{"formula": "orthorhombic Cd₃PbSeTe₃", "sg": "Pmm2", "case": "(001) biaxial strain, ε∥ = +1%, ε⊥ = 0", "xc": "B3LYP", "computed smallest direct gap [eV]": 2.538}